Computed values

amorphous Hf0.5Zr0.5O2 on amorphous SiO2, Hf atom (bonded to 6 O at 1.99 to 2.15 Å; 3.7 Å from the defect's centre; 3.3 Å into the amorphous Hf0.5Zr0.5O2 from the interface) at interstitial H (charge +1; 4.6 Å into the amorphous Hf0.5Zr0.5O2 from the interface) in a stack by HSE06 ΔSCF (remark: atoms' shifts narrowly missed their lab check; one small model of the interface; the frozen core made Hf's shifts 21% too large in test molecules) -> core-level Hf 4f binding-energy shift (relative to the same atom without the defect) 0.21 eV
amorphous HfO2 on amorphous InGa3Zn2O8, Hf atom (bonded to 6 O at 2.01 to 2.31 Å and 2 F at 2.24 to 2.52 Å; bonded to the added F; 0.2 Å into the amorphous HfO2 from the interface) at an O vacancy with added 2 F (charge 0; 1.4 Å into the amorphous HfO2 from the interface) in a stack by HSE06 ΔSCF (remark: atoms' shifts narrowly missed their lab check; one small model of the interface; includes a wider rearrangement of the stack; the frozen core made Hf's shifts 21% too large in test molecules) -> core-level Hf 4f binding-energy shift (relative to the same atom without the defect) 0.32 eV
HfO2/SiO2 on a (001)-oriented silicon substrate, Hf atom (bonded to 6 O at 2.06 to 2.30 Å and 1 Hf at 3.82 Å; 2.0 Å from the defect's centre; 2.2 Å into the amorphous HfO2 from the SiO2/HfO2 interface nearest the channel's upper face) at an O vacancy (charge 0; 1.1 Å into the amorphous HfO2 from the SiO2/HfO2 interface nearest the channel's upper face) in a stack by PBEsol ΔSCF on HSE06 geometries (remark: atoms' shifts narrowly missed their lab check; one small model of the interface; without the defect, a final state kept from drawing electrons into an empty level; a final state kept from drawing electrons into an empty level; the frozen core made Hf's shifts 21% too large in test molecules) -> core-level Hf 4f binding-energy shift (relative to the same atom without the defect) -0.40 eV, initial-state part of the Hf 4f shift (relative to the same atom without the defect) 0.01 eV, final-state (screening) part of the Hf 4f shift (relative to the same atom without the defect) -0.41 eV
amorphous In3GaZn2O8 with an amorphous HfO2 overlayer, Hf atom (bonded to 5 O at 1.99 to 2.18 Å and 1 Zn at 3.06 Å; 2.0 Å from the defect's centre; at the interface) at an O vacancy (charge 0; 0.1 Å into the amorphous HfO2 from the interface) in a stack by r2SCAN ΔSCF on HSE06 geometries (remark: atoms' shifts narrowly missed their lab check; one small model of the interface; the frozen core made Hf's shifts 21% too large in test molecules) -> core-level Hf 4f binding-energy shift (relative to the mean line inside the amorphous HfO2 without the defect) -0.36 eV
non-crystalline HfO2 on top of a single WS2 monolayer, Hf atom (bonded to 6 O at 2.00 to 2.43 Å and 1 Cl at 2.44 Å; bonded to the added Cl; 2.6 Å into the amorphous HfO2 from the interface) at an O dangling bond (backed by two Hf) with Cl in place of the O (charge 0; 1.0 Å into the amorphous HfO2 from the interface) in a stack by PBEsol ΔSCF on HSE06+D3(BJ) geometries (remark: atoms' shifts narrowly missed their lab check; one small model of the interface; the frozen core made Hf's shifts 21% too large in test molecules) -> core-level Hf 4f binding-energy shift (relative to the mean line inside the amorphous HfO2 without the defect) -0.30 eV, initial-state part of the Hf 4f shift (relative to the mean line inside the amorphous HfO2 without the defect) -0.25 eV, final-state (screening) part of the Hf 4f shift (relative to the mean line inside the amorphous HfO2 without the defect) -0.05 eV
monoclinic HfO2(010) with platinum(111) top and bottom electrodes, Hf atom (bonded to 6 O at 1.98 to 2.69 Å and 1 F at 2.13 Å; bonded to the added F; 3.0 Å into the monoclinic HfO2(010) from the electrode's outer plane) at interstitial F (1.9 Å into the monoclinic HfO2(010) from the electrode's outer plane) in a stack by r2SCAN ΔSCF (remark: atoms' shifts narrowly missed their lab check; one small model of the interface; the frozen core made Hf's shifts 21% too large in test molecules) -> core-level Hf 4f binding-energy shift (relative to the same atom without the defect) 0.12 eV
ordered Hf0.5Zr0.5O2 in No. 7, complex formed by La on the Zr site and H in an interstitial position (La_{Zr}–H_{i}), polar orthorhombic phase, Hf and Zr in alternate (001) planes, charge 0, atom: Hf with 7 O at 2.02 to 2.29 Å, 3.8 Å from the defect by r2SCAN ΔSCF (remark: such values missed their lab check, which had only other elements; the frozen core may make Hf's shifts 10 to 20% too large) -> core-level Hf 4f binding-energy shift (relative to the perfect crystal) -0.15 eV, initial-state part of the Hf 4f shift (relative to the perfect crystal) -0.15 eV, final-state (screening) part of the Hf 4f shift (relative to the perfect crystal) 0.00 eV
interface model of orthorhombic Hf0.5Zr0.5O2(100) on a-Al2O3, Hf atom (bonded to 6 O at 2.08 to 2.34 Å; 2.1 Å from the defect's centre; 1.1 Å into the orthorhombic Hf0.5Zr0.5O2 from the interface) at an O vacancy (charge -1; spin moment 1 μB; at the interface) in a stack by PBEsol ΔSCF on HSE06 geometries (remark: atoms' shifts narrowly missed their lab check; one small model of the interface; the alloy is an ordered stand-in; the mean of any spin-split line; includes a move of the unpaired electrons, which photoemission may not show; the frozen core made Hf's shifts 21% too large in test molecules) -> core-level Hf 4f binding-energy shift (relative to the mean line inside the orthorhombic Hf0.5Zr0.5O2 without the defect) -0.99 eV
alpha-Al2O3, complex formed by Hf on the Al site and Y on the Al site (Hf_{Al}–Y_{Al}), charge -1, atom: Hf with 6 O at 1.96 to 2.29 Å, part of the defect by r2SCAN ΔSCF (remark: such values missed their lab check, which had only other elements; the frozen core may make Hf's shifts 10 to 20% too large) -> core-level Hf 4f binding-energy shift (relative to Hf on Al's site at charge +1) -3.26 eV, initial-state part of the Hf 4f shift (relative to Hf on Al's site at charge +1) -2.69 eV, final-state (screening) part of the Hf 4f shift (relative to Hf on Al's site at charge +1) -0.57 eV
m-phase HfO2(001) on an amorphous SiO2 layer, Hf atom (bonded to 6 O at 2.10 to 2.60 Å and 1 Hf at 3.56 Å; 1.8 Å from the defect's centre; 6.4 Å into the monoclinic HfO2 from the other interface) at an O vacancy (charge -2; 5.9 Å into the monoclinic HfO2 from the interface) in a stack by r2SCAN ΔSCF on HSE06 geometries (remark: atoms' shifts narrowly missed their lab check; one small model of the interface; the frozen core made Hf's shifts 21% too large in test molecules) -> core-level Hf 4f binding-energy shift (relative to the same atom without the defect) -1.94 eV
amorphous HfO2 on amorphous In2O3, Hf atom (bonded to 5 O at 1.90 to 2.17 Å; 3.1 Å from the defect's centre; 2.3 Å into the amorphous HfO2 from the interface) at an O vacancy with 2 La in place of 2 Hf beside it (charge 0; 1.6 Å into the amorphous HfO2 from the interface) in a stack by HSE06 ΔSCF (remark: atoms' shifts narrowly missed their lab check; one small model of the interface; includes a wider rearrangement of the stack; the frozen core made Hf's shifts 21% too large in test molecules) -> core-level Hf 4f binding-energy shift (relative to the same atom without the defect) -0.28 eV
hexagonal La2O3 in P-3m1, Hf on La's site next to Sr on La's site, charge 0, on the O site with 4 La at 2.37 to 2.45 Å, atom: Hf with 6 O at 2.08 to 2.20 Å, part of the defect by r2SCAN ΔSCF (remark: such values missed their lab check, which had only other elements; the frozen core may make Hf's shifts 10 to 20% too large) -> core-level Hf 4f binding-energy shift (relative to Hf on La's site at charge +1) -0.14 eV, initial-state part of the Hf 4f shift (relative to Hf on La's site at charge +1) -0.14 eV, final-state (screening) part of the Hf 4f shift (relative to Hf on La's site at charge +1) 0.00 eV